We ran r2SCAN on a neutral Y-on-Zn antisite in YRhZn in P31m (27-atom cell) and found that its average outward movement of the atoms coordinating the defect site is 0.089 angstrom and its max. displacement of host atoms is 0.171 angstrom.
When a neutral As-on-Ir antisite (site 2 of 3) in La2Ir4CuAs3 in P-4m2 (40-atom cell) is calculated with r2SCAN, the average outward movement of the atoms coordinating the defect site is 0.160 angstrom and the max. displacement of host atoms is 0.421 angstrom.
We ran r2SCAN on a neutral vacancy on the Ga sublattice (V_Ga) in SrZn₃Ga₂ in P6/mmm (cell size N_atoms = 36) and found that its average outward movement of the atoms coordinating the defect site is -0.067 angstrom and its max. displacement of host atoms is 0.073 angstrom.
We ran r2SCAN+D3(BJ) on a neutral Hf vacancy (site 1 of 2) in Hf2ZrTiS8 in P3m1 (36-atom cell) and found that its average outward movement of the atoms coordinating the defect site is -0.255 angstrom and its max. displacement of host atoms is 0.907 angstrom.
We ran r2SCAN on a neutral vacancy on the O sublattice (v_O) (next to 2 Ta and 1 V) in VTaO₄ in I4₁md (cell size N_atoms = 36) and found that its average outward movement of the atoms coordinating the defect site is 0.097 angstrom and its max. displacement of host atoms is 0.220 angstrom.
We ran r2SCAN on a neutral As-on-Ni antisite (As_Ni) in niccolite (NiAs) (cell size N_atoms = 32) and found that its average outward movement of the atoms coordinating the defect site is 0.106 angstrom and its max. displacement of host atoms is 0.140 angstrom.
We ran HSE06 on a neutral Te vacancy (next to 3 Cd and 1 Mg) in MgCd2HgTe4 in Pm (32-atom cell) and found that its average outward movement of the atoms coordinating the defect site is -0.249 angstrom and its max. displacement of host atoms is 1.345 angstrom.
We ran r2SCAN on a neutral Ca-on-Zn antisite in BaCa2ZnSe4 in Cmcm (32-atom cell) and found that its average outward movement of the atoms coordinating the defect site is 0.204 angstrom and its max. displacement of host atoms is 0.300 angstrom.
We ran r2SCAN on a neutral Rh-on-Al antisite in Nb2RhAl3 in P63/mmc (36-atom cell) and found that its average outward movement of the atoms coordinating the defect site is -0.009 angstrom and its max. displacement of host atoms is 0.073 angstrom.
We ran r2SCAN on a neutral vacancy on the Al sublattice (V_Al) (site 1 of 5) in Mo₂NiAl₉ in P1 (cell size N_atoms = 36) and found that its average outward movement of the atoms coordinating the defect site is -0.093 angstrom and its max. displacement of host atoms is 0.726 angstrom.
We ran r2SCAN on a neutral Sb-on-In antisite (Sb_In) (site 3 of 5) in In₅P₂Sb₃ in Cm (cell size N_atoms = 40) and found that its average outward movement of the atoms coordinating the defect site is 0.054 angstrom and its max. displacement of host atoms is 0.150 angstrom.
When a neutral Sb vacancy in VFeSb in P63/mmc (36-atom cell) is calculated with r2SCAN (remark: doubtful), the average outward movement of the atoms coordinating the defect site is -0.325 angstrom and the max. displacement of host atoms is 1.451 angstrom.